{"formula": "Sc3Rh5B2", "sg": "P4/mbm", "case": "r2SCAN structure", "xc": "PBEsol + Boltzmann transport with a constant mean free path", "remark": "the same calculation in r2SCAN missed its lab check; so anisotropic that a polycrystal's value can lie far from the mean", "295 K ordinary Hall coeff. (low field, B along a, − for electrons, + for holes) [×10⁻¹⁰ m³/C]": 5.91, "ordinary weak-field Hall coefficient at 295 K with the field along the c axis (negative for electron-like carriers) [×10⁻¹⁰ m³/C]": 17.3, "ordinary RH at 295 K (low-field limit, directional average, negative if electron-like) [×10⁻¹⁰ m³/C]": 9.70}
{"formula": "Hf0.5Zr0.5O2 in the polar orthorhombic Pca2_1 phase", "case": "single-domain (011) epitaxial film at -1% in-plane biaxial strain, single Hf16Zr16O64 SQS, 1 ∥ long axis, 3 ∥ polarization defined relative to the fluorite phase", "xc": "r2SCAN+rVV10", "remark": "not checked against measurements", "d33,f along the film normal [pm/V]": -1.44}
{"formula": "aqueous-phase reaction SiH(GeH3)(SiH3)-SiH3 + H2O (Si–Si cleavage, SiGe cluster model)", "case": "direct mechanism in pure water, no adduct, 3 extra explicit H2O", "xc": "ωB97M-V/C-PCM//B3LYP-D4", "remark": "this method missed its lab check; the change with temperature is unreliable", "base-10 logarithm of the per-bond Eyring rate (s⁻¹) in neat water at 80 °C": -11.2, "base-10 logarithm of the per-bond Eyring rate (s⁻¹) in neat water at 160 °C": -8.2}
{"formula": "amorphous In-Ga-Zn oxide (In:Ga:Zn = 5:1:6)", "case": "O atom (neighbours Zn at 2.00 Å (which has 4 O), In at 2.10 Å (5 O), In at 2.11 Å (6 O), Zn at 2.13 Å (4 O); 2.59 Å from the defect) at an O vacancy (charge 0; the missing O was bonded to 2 In and 2 Zn; nearest metals In at 1.4 Å, Zn at 2.2 Å, Zn at 2.6 Å, Zn at 2.6 Å and In at 2.7 Å)", "xc": "r2SCAN with half a core hole", "remark": "such values missed their lab check; a learned potential made the glass", "O K-edge absorption onset shift relative to the same atom without the defect [eV]": -0.39, "shift in the center of gravity of the O K-edge absorption relative to the same atom without the defect [eV]": -0.19}
{"formula": "free-standing (001) slab of tetragonal (P42/nmc) HfO2 with 6 cation layers", "case": "indices for (a, b, c) = (3.6, 3.6, 5.2) Å, 1 NH3(ads) per 25 Å² on each side", "xc": "r2SCAN+rVV10", "remark": "not checked against measurements; the film left that phase as it relaxed, and what it became depends on the search", "excess stress per surface in the direction of the 5.04 Å cell edge (positive values tensile) [N/m]": -8.30, "half the slab's total excess 2D stress perpendicular to the 5.04 Å lattice vector (tensile positive) [N/m]": -4.08, "magnitude of the excess shear stress per face along the 5.04 Å cell edge [N/m]": 1.53}
{"formula": "Lu2Pt", "sg": "Pnma, orthorhombic", "case": "r2SCAN-optimized geometry with lattice parameters b < a < c", "xc": "PBEsol + Boltzmann transport with a constant relaxation time", "remark": "the same calculation in r2SCAN missed its lab check on Hall coefficients for a constant mean free path; a component's sign depends on the scattering that is assumed; so anisotropic that a polycrystal's value can lie far from the mean", "295 K ordinary Hall coeff. (low field, B along a, − for electrons, + for holes) [×10⁻¹⁰ m³/C]": -1.22, "ordinary low-field Hall coefficient RH for B ∥ b at 295 K (negative for electrons) [×10⁻¹⁰ m³/C]": 1.91, "ordinary weak-field Hall coefficient at 295 K with the field along the c axis (negative for electron-like carriers) [×10⁻¹⁰ m³/C]": -1.11, "ordinary RH at 295 K (low-field limit, directional average, negative if electron-like) [×10⁻¹⁰ m³/C]": -0.143}
{"formula": "gaseous Cu(NEtMe)", "case": "name: (ethylmethylamido)copper", "xc": "r2SCAN-D4//ωB97X-D3(BJ)", "remark": "not checked against measurements", "IE_v [eV]": 6.85, "IP_ad [eV]": 6.63, "electron affinity (vertical) [eV]": 0.90, "EA_adiab [eV]": 0.97, "vertical detachment energy of the anion [eV]": 1.11}
{"formula": "Cu", "sg": "Fm-3m, cubic", "case": "step running along the [011] direction on the (100) facet, obtained from the unreconstructed stepped (7 -1 1) surface with single-layer steps and 8.8 Å terraces", "xc": "LDA on rescaled PBEsol geometries", "remark": "rough, as it depends on the slab's thickness; such dipoles came out smaller than the few measured ones", "step-induced dipole moment μ per edge repeat (μ > 0 lowers the work function) [D]": 0.039}
{"formula": "CoSi2", "sg": "Fm-3m, cubic", "case": "fluorite, sheared on the (001) plane in the [100] direction, all other stresses relaxed to zero", "xc": "RPBE", "remark": "the same calculation in r2SCAN missed its lab check; in r2SCAN an instability sets in before the peak", "theoretical shear strength at the first true-stress peak [GPa]": 10.8}
{"formula": "Al-doped 3C-SiC (F-43m) with 3.7% of the Si sites substituted (1.8×10²¹ cm⁻³)", "case": "periodic charge-neutral doping, pristine r2SCAN lattice constants, SOC not included", "xc": "TASK on r2SCAN geometries", "remark": "not checked against measurements", "depth of the Fermi level below the VBM (pristine host, same hole density, compensating jellium) [eV]": 0.187}
{"formula": "Si0.5Ge0.5(100), with OH on each dimer's Si and H on its Ge, on alternate sides of the row", "case": "reaction Ge-H* + aniline → Ge-NHPh* + H2, 1.22 nm² supercell", "xc": "rev-vdW-DF2//r2SCAN+rVV10", "remark": "r2SCAN+rVV10 missed its lab check on barriers; one random arrangement of the alloy", "surface reaction barrier starting from the adsorbed state [eV]": 1.65, "transition-state level, with the zero of energy at the separated reactants [eV]": 0.93}
{"formula": "loss of one H atom from adsorbed AlHI2 to the Al/Sc-terminated Al3Sc(111) surface, leaving AlI2* and H*", "xc": "harmonic transition-state theory on optB88-vdW//rev-vdW-DF2", "remark": "the same calculation in rev-vdW-DF2 missed its lab check on barriers", "log10 of the rate constant of the forward reaction in s⁻¹ at 200 °C": 10.0, "log10 of the rate constant of the forward reaction in s⁻¹ at 300 °C": 10.5, "log10 of the rate constant of the forward reaction in s⁻¹ at 400 °C": 10.9, "lg(k_rev/s⁻¹) at 300 °C, site-normalised, unit coverages": 9.5, "base-10 logarithm of the reactive sticking coefficient at 300 °C": 0.0}